Relaxed structures from a DFT study of these cases:
- an N vacancy with added O near the interface of SiO2 on Si3N4
- an N vacancy near the interface of SiO2 on Si3N4

They can include metastable forms and reference structures, such as a clean host or a free molecule. Learned potentials proposed many of the starting structures, and made any amorphous part.

A periodic cell (H11N80O76Si97, net moment 1 μB), relaxed in HSE06:
264
Lattice="11.3 0 0 0 11.3 0 0.0291 0.0511 25.4063" pbc="T T T"
O 6.302 10.15 0.144
Si 6.866 8.631 0.245
Si 3.215 9.731 0.311
O 10.495 10.59 0.324
O 9.019 5.893 0.355
N 1.792 6.477 0.354
N 10.718 7.872 0.436
Si 9.629 2.259 0.697
O 5.003 5.922 0.786
N 4.193 8.37 0.814
N 1.676 9.27 0.881
O 11.077 2.956 0.951
Si 1.149 2.035 1.063
Si 6.134 4.798 1.077
N 3.776 11.147 1.092
N 8.295 3.1 1.297
Si 3.481 3.84 1.33
Si 5.507 10.914 1.289
Si 10.01 6.616 1.409
N 6.266 1.04 1.626
O 2.553 2.552 1.679
N 5.091 3.517 1.722
N 9.262 0.877 1.827
N 6.625 7.968 1.829
Si 10.62 11.134 1.882
N 11.204 5.514 2.011
Si 1.524 6.139 1.976
Si 7.773 1.602 2.081
N 0.675 0.889 2.214
N 2.716 4.97 2.343
N 7.113 5.287 2.425
Si 5.031 8.42 2.376
Si 1.302 9.198 2.577
Si 5.517 2.161 2.725
Si 8.033 3.898 2.807
N 5.201 10.059 2.804
N 9.147 7.11 2.895
H 10.27 9.061 2.942
N 10.981 9.778 2.853
Si 3.753 11.024 2.886
Si 7.392 6.926 2.951
N 1.471 7.549 3.084
N 7.073 2.551 3.416
Si 10.977 4.62 3.462
H 3.616 6.895 3.469
N 2.38 10.188 3.513
N 4.303 1.271 3.632
N 0.871 3.425 3.742
N 9.488 3.848 3.743
N 4.399 7.489 3.687
Si 0.703 1.693 3.829
Si 2.375 4.239 3.85
H 9.727 1.88 4.109
N 10.46 1.278 4.448
Si 9.648 6.719 4.532
N 11.154 5.999 4.647
N 6.817 7.379 4.576
N 2.406 5.664 4.734
Si 1.338 6.918 4.728
N 1.954 1.139 4.902
N 3.424 3.523 4.995
Si 3.518 1.86 5.104
N 8.429 5.555 5.107
Si 1.886 10.715 5.1
H 7.415 2.458 5.203
Si 5.236 7.204 5.157
Si 9.022 4.022 5.46
N 0.318 10.409 5.674
Si 10.275 0.305 5.782
N 9.254 7.78 5.842
Si 7.777 6.848 5.916
N 8.06 2.708 5.961
Si 3.302 4.985 5.961
N 4.862 5.662 6.016
N 1.853 7.691 6.217
N 3.063 10.136 6.24
N 8.913 10.679 6.283
H 10.83 5.014 6.376
H 5.545 10.664 6.418
N 5.057 8.27 6.553
N 4.171 1.527 6.679
N 10.159 4.311 6.66
Si 3.349 8.518 6.799
Si 9.283 9.081 6.895
Si 4.274 11.125 6.966
N 10.72 0.843 7.321
N 2.279 5.163 7.374
Si 5.789 5.267 7.426
N 6.996 6.552 7.391
Si 0.344 10.633 7.38
Si 7.463 2.482 7.551
N 6.058 3.538 7.643
Si 1.83 6.785 7.745
N 7.687 9.159 7.745
Si 6.321 8.131 7.848
Si 7.977 10.893 7.761
N 6.787 0.862 7.916
N 10.747 9.278 7.951
N 1.621 0.202 8.14
Si 4.67 2.543 8.079
Si 10.246 3.79 8.247
N 0.579 3.151 8.268
N 3.165 7.684 8.327
Si 0.523 1.488 8.412
N 8.922 2.709 8.506
Si 1.95 4.056 8.63
N 4.206 10.837 8.693
N 4.907 5.537 8.845
N 3.258 3.08 8.875
N 0.583 6.941 8.943
Si 5.649 0.368 9.231
N 8.853 11.17 9.214
Si 0.234 8.596 9.296
Si 4.299 7.007 9.439
Si 2.585 10.962 9.427
N 5.616 8.143 9.46
Si 9.403 1.464 9.595
N 10.218 4.852 9.592
H 5.274 4.974 9.602
N 5.088 1.857 9.695
N 1.685 9.54 9.858
N 11.083 1.261 9.971
H 9.372 4.824 10.141
N 1.705 4.817 10.168
Si 0.245 5.731 10.205
N 6.436 10.67 10.327
Si 3.56 2.287 10.407
N 2.404 0.985 10.661
Si 8.018 11.219 10.7
Si 5.865 9.134 10.841
N 10.9 8.675 10.887
N 8.442 1.607 10.994
N 3.863 6.47 11.027
H 8.797 7.03 11.036
Si 0.649 0.851 11.37
Si 2.928 5.002 11.353
Si 1.171 9.2 11.457
N 3.679 3.458 11.705
N 11.164 6.244 11.84
Si 9.97 7.533 11.763
O 7.058 8.748 11.908
N 4.454 9.142 11.893
Si 3.757 7.612 12.305
N 0.95 10.664 12.268
N 8.637 10.811 12.268
N 2.034 8 12.388
Si 9.078 1.208 12.512
N 10.8 1.586 12.596
O 2.234 5.408 12.779
O 5.625 4.725 12.926
Si 1.151 6.606 12.93
Si 7.4 9.946 13.004
O 6.03 10.899 13.008
Si 4.574 3.487 13.23
N 9.607 8.175 13.307
Si 4.595 10.193 13.303
O 5.492 2.185 13.51
H 10.168 8.997 13.499
O 3.28 11.114 13.485
O 8.157 1.738 13.736
N 4.659 7.044 13.744
Si 1.719 10.739 13.782
Si 6.013 5.958 13.899
O 7.458 6.752 13.876
Si 0.15 1.882 14.126
O 1.243 3.062 14.161
Si 6.74 1.859 14.548
O 0.842 6.884 14.509
Si 8.408 7.945 14.503
O 0.945 0.557 14.616
O 3.652 3.684 14.603
N 7.552 9.44 14.636
O 1.553 9.42 14.667
N 4.841 9.541 14.89
O 10.33 2.208 15.221
Si 4.526 7.908 15.237
O 6.202 5.17 15.312
O 6.418 0.511 15.419
Si 2.281 3.273 15.4
Si 1.547 8.018 15.45
Si 6.283 10.2 15.602
O 3.061 7.611 15.826
O 9.118 7.761 15.941
O 2.442 1.866 16.245
O 5.645 7.4 16.322
O 1.55 4.354 16.426
Si 6.348 5.972 16.702
Si 10.289 2.006 16.812
O 10.522 5.791 16.82
O 0.839 8.247 16.874
O 8.785 1.578 17.149
Si 9.318 6.79 17.217
O 6.148 9.97 17.214
O 0.111 0.959 17.283
O 7.843 6.098 17.317
Si 1.718 0.894 17.377
Si 0.247 4.673 17.387
O 1.991 10.573 17.491
O 10.627 3.371 17.567
O 5.498 5.128 17.743
Si 1.236 9.251 18.097
O 4.71 2.8 18.388
Si 8.001 1.79 18.537
O 7.301 3.249 18.604
O 9.676 7.512 18.638
Si 5.855 10.773 18.595
O 6.87 0.694 18.663
O 2.291 1.575 18.733
Si 5.829 3.916 18.741
O 11.111 9.693 18.733
O 4.408 0.174 18.759
O 0.644 5.116 18.876
Si 3.852 1.649 19.138
O 2.111 8.399 19.191
Si 9.992 8.839 19.537
O 9.074 1.481 19.694
O 8.574 9.567 19.769
O 6.055 9.84 19.91
O 5.761 4.635 20.177
O 3.85 6.569 20.212
Si 0.759 4.974 20.48
Si 2.517 7.473 20.477
O 3.938 2.109 20.681
O 1.857 3.812 20.715
Si 7.381 9.841 20.844
O 1.327 6.441 20.921
O 10.61 8.739 21.047
Si 4.851 5.617 21.081
Si 8.982 0.985 21.231
O 10.668 4.544 21.257
Si 3.144 3.245 21.51
O 7.675 11.326 21.476
O 10.243 0.053 21.609
O 2.88 8.456 21.723
O 8.976 2.407 22.008
O 4.007 4.542 21.957
O 5.799 6.538 21.983
O 7.266 8.716 22.004
Si 10.84 9.947 22.135
Si 10.049 3.558 22.433
O 1.116 10.255 22.368
O 2.663 2.47 22.817
Si 6.812 7.412 22.876
O 11.289 2.697 22.985
Si 2.187 9.202 22.968
O 8.093 6.5 23.281
O 10.13 9.456 23.497
Si 1.405 2.951 23.678
O 9.324 4.338 23.658
O 1.452 4.628 23.749
O 1.275 8.145 23.798
O 3.672 6.551 24.014
O 3.215 9.828 24.066
Si 8.337 5.366 24.426
N 6.109 7.794 24.392
Si 2.536 5.511 24.588
H 9.539 1.836 24.728
O 1.491 1.901 24.908
O 6.929 4.766 25.014
Si 4.706 7.169 25.136
Si 9.957 9.269 25.088
O 3.348 4.243 25.19
Si 1.073 7.994 25.389
O 8.438 8.888 25.356

A periodic cell (H11N80O76Si97, charge -1), relaxed in HSE06:
264
Lattice="11.3 0 0 0 11.3 0 0.0291 0.0511 25.4063" pbc="T T T"
O 6.317 10.148 0.114
Si 6.876 8.626 0.228
N 1.805 6.478 0.33
Si 3.23 9.738 0.288
O 10.497 10.594 0.325
O 9.013 5.921 0.357
N 10.733 7.874 0.423
Si 9.656 2.264 0.697
O 5.003 5.929 0.785
N 4.207 8.377 0.793
O 11.108 2.962 0.927
N 1.691 9.277 0.856
Si 1.171 2.031 1.064
Si 6.138 4.811 1.086
N 3.799 11.155 1.057
N 8.325 3.114 1.284
Si 3.496 3.841 1.316
Si 5.53 10.923 1.259
Si 10.025 6.626 1.406
N 6.292 1.051 1.592
O 2.578 2.55 1.667
N 5.106 3.524 1.71
N 9.284 0.889 1.83
N 6.642 7.969 1.811
Si 10.635 11.14 1.886
N 11.222 5.521 1.988
Si 1.541 6.148 1.957
Si 7.794 1.614 2.066
N 0.689 0.895 2.211
N 2.728 4.975 2.314
N 7.128 5.296 2.422
Si 5.05 8.43 2.361
Si 1.326 9.207 2.56
Si 5.539 2.165 2.703
Si 8.057 3.908 2.799
N 11.004 9.779 2.842
N 5.225 10.071 2.77
Si 7.415 6.937 2.946
N 9.17 7.122 2.884
H 10.294 9.064 2.947
Si 3.775 11.036 2.858
N 1.499 7.557 3.059
N 7.091 2.559 3.393
Si 11.003 4.631 3.447
H 3.643 6.911 3.473
N 2.403 10.204 3.479
N 4.328 1.276 3.594
N 0.897 3.435 3.719
N 9.514 3.863 3.723
N 4.43 7.507 3.676
Si 0.728 1.705 3.831
Si 2.4 4.25 3.829
H 9.75 1.878 4.143
N 10.498 1.287 4.466
Si 9.681 6.725 4.524
N 11.189 6.009 4.62
N 6.853 7.399 4.561
N 2.442 5.676 4.705
Si 1.374 6.93 4.714
N 1.996 1.155 4.869
N 3.466 3.539 4.952
Si 3.557 1.876 5.075
N 8.459 5.566 5.094
Si 1.927 10.731 5.083
H 7.471 2.451 5.184
Si 5.271 7.229 5.151
Si 9.062 4.034 5.45
N 0.377 10.432 5.678
Si 10.339 0.322 5.817
N 9.298 7.785 5.827
N 8.126 2.699 5.931
Si 3.343 4.997 5.934
Si 7.815 6.867 5.907
N 4.895 5.688 5.99
H 5.618 10.726 6.106
N 1.896 7.697 6.195
N 3.115 10.145 6.184
N 8.982 10.673 6.272
H 10.878 5.019 6.374
N 5.102 8.301 6.535
N 4.241 1.537 6.614
N 10.205 4.315 6.643
Si 3.39 8.542 6.788
Si 4.404 11.118 6.823
Si 9.354 9.082 6.891
N 2.324 5.149 7.342
N 10.778 0.835 7.362
Si 5.834 5.274 7.395
N 7.028 6.57 7.371
Si 0.42 10.648 7.397
Si 7.514 2.474 7.521
N 6.114 3.556 7.553
Si 1.877 6.772 7.717
N 7.744 9.157 7.73
Si 8.048 10.893 7.744
N 6.852 0.837 7.827
Si 6.362 8.152 7.84
N 10.818 9.271 7.924
Si 4.73 2.559 8.021
N 1.674 0.2 8.19
N 0.634 3.128 8.227
Si 10.301 3.757 8.223
N 3.212 7.673 8.294
Si 0.554 1.468 8.521
N 8.959 2.7 8.486
N 4.353 10.75 8.507
Si 2.004 4.022 8.6
N 4.954 5.535 8.819
N 3.327 3.067 8.853
N 0.615 6.933 8.896
Si 5.69 0.357 9.139
N 8.886 11.161 9.219
Si 0.319 8.598 9.268
Si 4.339 7.001 9.415
Si 2.748 10.916 9.392
N 10.235 4.863 9.548
N 5.651 8.138 9.451
Si 9.426 1.472 9.622
N 5.251 1.899 9.576
H 5.291 4.942 9.566
N 1.756 9.502 9.843
N 11.076 1.364 10.054
N 1.736 4.834 10.109
Si 0.274 5.725 10.142
H 9.492 4.645 10.195
N 6.421 10.671 10.307
Si 3.707 2.193 10.361
N 2.934 0.744 10.598
Si 7.98 11.233 10.658
N 10.898 8.699 10.828
Si 5.882 9.146 10.823
N 8.316 1.619 10.926
H 8.793 7.031 10.923
N 3.875 6.481 10.998
Si 2.942 4.986 11.295
Si 1.141 9.343 11.438
Si 0.628 1.34 11.647
Si 9.985 7.523 11.615
N 3.692 3.454 11.651
N 11.161 6.263 11.794
O 7.115 8.677 11.828
N 4.509 9.14 11.907
N 0.775 10.752 12.25
N 8.565 10.866 12.245
Si 3.738 7.627 12.267
N 2.031 8.066 12.386
Si 8.837 1.299 12.505
N 10.41 1.753 12.727
O 2.233 5.44 12.713
Si 1.162 6.645 12.869
Si 7.983 9.502 12.921
O 5.541 4.642 12.997
O 5.751 11.218 12.976
N 9.376 8.269 13.176
Si 4.357 3.515 13.266
Si 4.483 10.235 13.27
H 10.142 8.84 13.55
O 7.699 1.769 13.575
O 3.1 10.973 13.601
N 4.626 7.015 13.725
O 5.103 2.201 13.782
Si 1.485 10.803 13.756
Si 6.271 1.147 13.929
Si 5.916 5.883 13.935
O 7.417 6.621 13.91
Si 11.251 1.989 14.135
O 0.947 3.247 14.346
O 0.725 6.91 14.431
O 0.792 0.668 14.612
O 3.417 3.818 14.604
Si 8.329 7.786 14.572
N 7.567 9.332 14.602
O 1.157 9.489 14.671
N 4.869 9.525 14.82
Si 4.451 7.925 15.172
O 10.142 2.208 15.305
O 6.385 0.432 15.38
O 6.091 5.156 15.381
Si 1.393 8.077 15.375
Si 2.109 3.332 15.455
Si 6.286 10.12 15.563
O 2.943 7.752 15.673
O 9.19 7.63 15.898
O 2.336 1.891 16.245
O 5.494 7.406 16.338
O 1.506 4.387 16.59
Si 6.211 5.996 16.744
Si 10.218 1.947 16.866
O 10.375 5.655 16.902
O 0.782 8.171 16.871
O 8.728 1.498 17.235
O 6.188 9.941 17.193
O 0.041 0.875 17.291
Si 1.648 0.853 17.337
O 7.713 6.191 17.335
Si 9.248 6.733 17.261
O 1.948 10.524 17.446
Si 0.164 4.611 17.495
O 10.621 3.262 17.698
O 5.402 5.146 17.808
Si 1.204 9.201 18.065
O 4.654 2.765 18.365
Si 7.932 1.78 18.584
O 7.234 3.244 18.58
O 9.615 7.502 18.646
Si 5.832 10.736 18.573
O 4.372 0.121 18.712
O 6.799 0.686 18.731
O 2.242 1.499 18.71
Si 5.757 3.889 18.744
O 11.089 9.656 18.723
O 0.512 5.148 18.964
Si 3.802 1.595 19.1
O 2.076 8.351 19.174
Si 9.964 8.831 19.536
O 8.983 1.524 19.771
O 8.556 9.579 19.762
O 6.031 9.801 19.891
O 5.715 4.572 20.2
O 3.828 6.541 20.223
Si 0.715 4.968 20.546
Si 2.496 7.452 20.478
O 3.887 2.071 20.644
O 1.812 3.79 20.714
Si 7.352 9.817 20.836
O 1.321 6.425 20.977
O 10.582 8.729 21.045
Si 4.82 5.578 21.094
Si 8.932 0.97 21.282
O 10.638 4.53 21.337
Si 3.107 3.206 21.488
O 7.636 11.287 21.511
O 10.212 11.341 21.607
O 2.875 8.463 21.698
O 3.962 4.505 21.957
O 5.787 6.488 21.986
O 7.252 8.668 21.972
O 8.947 2.371 22.101
Si 10.827 9.942 22.128
O 1.106 10.252 22.341
Si 10.032 3.523 22.498
O 2.641 2.425 22.795
Si 6.806 7.374 22.866
Si 2.185 9.208 22.946
O 11.283 2.662 23.019
O 8.091 6.465 23.266
O 10.137 9.456 23.497
Si 1.412 2.923 23.686
O 9.329 4.314 23.721
O 1.462 4.602 23.743
O 1.279 8.149 23.778
O 3.683 6.541 23.997
O 3.219 9.833 24.038
Si 8.335 5.363 24.446
N 6.117 7.781 24.378
Si 2.546 5.499 24.574
H 9.558 1.819 24.736
O 1.522 1.875 24.912
O 6.924 4.772 25.02
Si 4.709 7.167 25.127
Si 9.967 9.271 25.09
O 3.367 4.236 25.171
O 8.448 8.88 25.336
Si 1.087 7.998 25.372

A periodic cell (H11N80O76Si97, charge -1), relaxed in HSE06:
264
Lattice="11.3 0 0 0 11.3 0 0.0291 0.0511 25.4063" pbc="T T T"
O 6.304 10.146 0.143
Si 6.868 8.626 0.243
Si 3.217 9.725 0.308
O 10.498 10.586 0.32
O 9.02 5.892 0.355
N 1.794 6.473 0.356
N 10.72 7.867 0.436
Si 9.631 2.257 0.695
O 5.007 5.919 0.785
N 4.195 8.366 0.813
O 11.079 2.954 0.948
N 1.679 9.266 0.88
Si 1.151 2.033 1.059
Si 6.138 4.795 1.076
N 3.778 11.143 1.088
N 8.299 3.099 1.298
Si 3.483 3.838 1.33
Si 5.509 10.91 1.287
Si 10.011 6.614 1.411
N 6.269 1.037 1.623
O 2.556 2.549 1.675
N 5.093 3.514 1.721
N 9.262 0.873 1.82
N 6.627 7.964 1.828
Si 10.622 11.131 1.878
N 11.205 5.511 2.012
Si 1.525 6.136 1.978
Si 7.775 1.6 2.079
N 0.677 0.887 2.209
N 2.716 4.966 2.342
N 7.115 5.284 2.425
Si 5.033 8.416 2.377
Si 1.304 9.195 2.577
Si 5.518 2.157 2.724
Si 8.036 3.896 2.811
N 10.982 9.775 2.846
N 5.203 10.056 2.801
N 9.148 7.11 2.894
H 10.271 9.059 2.942
Si 3.754 11.021 2.886
Si 7.393 6.924 2.954
N 1.473 7.546 3.083
N 7.074 2.548 3.413
Si 10.977 4.621 3.467
H 3.613 6.897 3.472
N 2.381 10.186 3.51
N 4.304 1.268 3.628
N 0.871 3.422 3.739
N 9.488 3.849 3.747
N 4.402 7.486 3.687
Si 0.703 1.69 3.828
Si 2.376 4.236 3.851
H 9.732 1.891 4.118
N 10.458 1.272 4.44
Si 9.648 6.721 4.535
N 11.154 6 4.646
N 6.816 7.38 4.574
N 2.406 5.662 4.732
Si 1.34 6.917 4.733
N 1.957 1.137 4.894
N 3.426 3.521 4.992
Si 3.52 1.858 5.106
N 8.427 5.56 5.103
Si 1.887 10.713 5.102
H 7.413 2.461 5.211
Si 5.235 7.204 5.162
Si 9.02 4.028 5.467
N 0.319 10.407 5.667
Si 10.275 0.304 5.781
N 9.253 7.783 5.84
Si 7.776 6.853 5.918
N 8.06 2.714 5.964
Si 3.302 4.984 5.965
N 4.862 5.66 6.015
N 1.855 7.691 6.215
N 3.065 10.135 6.235
N 8.912 10.681 6.28
H 10.823 5.027 6.39
H 5.541 10.665 6.417
N 5.058 8.272 6.551
N 4.171 1.528 6.675
N 10.153 4.321 6.668
Si 3.351 8.518 6.804
Si 9.283 9.085 6.897
Si 4.272 11.126 6.971
N 10.727 0.847 7.31
N 2.277 5.16 7.371
Si 5.787 5.267 7.432
N 6.994 6.553 7.389
Si 0.345 10.635 7.379
Si 7.463 2.482 7.558
N 6.057 3.539 7.64
Si 1.831 6.783 7.748
N 7.688 9.159 7.739
Si 7.978 10.897 7.769
N 6.785 0.865 7.908
Si 6.32 8.133 7.859
N 10.749 9.277 7.942
N 1.621 0.203 8.136
Si 4.668 2.543 8.086
N 0.579 3.153 8.261
Si 10.246 3.79 8.254
N 3.167 7.681 8.325
Si 0.52 1.489 8.416
N 8.924 2.708 8.507
Si 1.951 4.056 8.637
N 4.202 10.839 8.69
N 4.905 5.54 8.847
N 3.257 3.077 8.872
N 0.579 6.939 8.933
Si 5.649 0.367 9.233
N 8.856 11.174 9.212
Si 0.233 8.596 9.293
Si 2.579 10.968 9.435
Si 4.298 7.01 9.45
N 5.614 8.147 9.462
Si 9.395 1.468 9.614
N 10.216 4.857 9.592
H 5.259 4.969 9.605
N 5.086 1.857 9.69
N 1.68 9.54 9.852
N 11.079 1.266 9.968
N 1.71 4.823 10.167
H 9.396 4.784 10.175
Si 0.248 5.731 10.207
N 6.444 10.662 10.306
Si 3.562 2.291 10.42
N 2.398 0.989 10.656
Si 8.02 11.218 10.708
N 10.895 8.673 10.876
Si 5.858 9.142 10.854
N 8.432 1.605 10.999
N 3.855 6.479 11.03
H 8.795 7.029 11.02
Si 0.629 0.862 11.383
Si 2.936 4.996 11.367
Si 1.163 9.203 11.455
N 3.685 3.461 11.703
N 11.158 6.246 11.833
Si 9.961 7.533 11.756
O 7.052 8.75 11.907
N 4.434 9.157 11.881
Si 3.75 7.628 12.307
N 0.936 10.666 12.261
N 8.637 10.802 12.261
N 2.021 8.003 12.385
Si 9.037 1.22 12.55
N 10.792 1.594 12.59
O 2.223 5.411 12.777
O 5.606 4.749 12.904
Si 1.143 6.608 12.928
Si 7.384 9.965 13.008
O 6.014 10.892 12.971
Si 4.623 3.451 13.243
N 9.611 8.171 13.298
Si 4.588 10.213 13.308
O 5.522 2.175 13.514
H 10.136 9.022 13.467
O 3.254 11.111 13.481
N 4.65 7.071 13.738
O 8.177 1.72 13.777
O 7.457 6.746 13.85
Si 1.698 10.741 13.781
Si 5.998 5.97 13.879
Si 0.141 1.892 14.119
O 1.26 3.047 14.135
O 0.833 6.88 14.508
Si 8.395 7.943 14.483
O 0.918 0.553 14.615
O 3.65 3.707 14.592
N 7.54 9.427 14.626
O 1.518 9.421 14.663
Si 6.789 2.085 14.789
N 4.833 9.559 14.892
O 10.364 2.254 15.244
Si 4.522 7.931 15.238
O 6.143 5.235 15.309
O 6.43 0.507 15.404
Si 2.294 3.268 15.376
Si 1.535 8.019 15.443
Si 6.287 10.24 15.595
O 3.05 7.624 15.816
O 9.123 7.744 15.917
O 2.455 1.859 16.227
O 1.532 4.331 16.414
O 5.61 7.432 16.358
Si 6.32 5.999 16.701
Si 10.304 1.999 16.821
O 10.503 5.77 16.829
O 0.833 8.242 16.875
O 8.828 1.515 17.18
Si 9.302 6.785 17.2
O 6.157 9.957 17.215
O 0.134 0.953 17.281
O 7.819 6.123 17.319
Si 1.737 0.891 17.359
Si 0.238 4.654 17.382
O 2.005 10.566 17.488
O 10.628 3.353 17.612
O 5.5 5.138 17.756
Si 1.242 9.25 18.088
O 4.725 2.798 18.4
Si 8.009 1.779 18.53
O 7.327 3.244 18.619
O 9.674 7.518 18.621
Si 5.865 10.765 18.581
O 6.876 0.688 18.693
O 2.307 1.572 18.719
Si 5.854 3.912 18.722
O 11.122 9.694 18.738
O 4.417 0.165 18.76
O 0.655 5.119 18.867
Si 3.867 1.641 19.128
O 2.112 8.393 19.189
Si 9.994 8.837 19.523
O 9.07 1.483 19.712
O 8.582 9.571 19.774
O 6.056 9.834 19.908
O 5.779 4.625 20.173
O 3.857 6.564 20.208
Si 0.76 4.967 20.467
Si 2.521 7.463 20.468
O 3.933 2.091 20.681
O 1.851 3.8 20.717
Si 7.379 9.839 20.838
O 1.335 6.429 20.921
O 10.609 8.732 21.041
Si 4.862 5.604 21.065
Si 8.977 0.979 21.237
O 10.67 4.538 21.254
Si 3.147 3.235 21.498
O 7.675 11.315 21.494
O 10.242 0.049 21.622
O 2.882 8.444 21.722
O 4.009 4.535 21.943
O 8.976 2.397 22.03
O 5.798 6.525 21.985
O 7.266 8.709 22
Si 10.837 9.938 22.128
Si 10.051 3.553 22.429
O 1.115 10.243 22.368
O 2.671 2.473 22.818
Si 6.811 7.406 22.868
O 11.293 2.695 22.986
Si 2.187 9.192 22.962
O 8.093 6.497 23.282
O 10.134 9.441 23.495
Si 1.411 2.95 23.672
O 9.332 4.339 23.658
O 1.453 4.627 23.754
O 1.278 8.136 23.799
O 3.674 6.548 24.016
O 3.214 9.82 24.064
Si 8.341 5.363 24.424
N 6.113 7.789 24.39
Si 2.538 5.509 24.588
H 9.539 1.838 24.724
O 1.495 1.9 24.906
O 6.934 4.762 25.015
Si 4.71 7.165 25.135
Si 9.96 9.264 25.085
O 3.353 4.243 25.19
Si 1.075 7.989 25.389
O 8.442 8.886 25.359
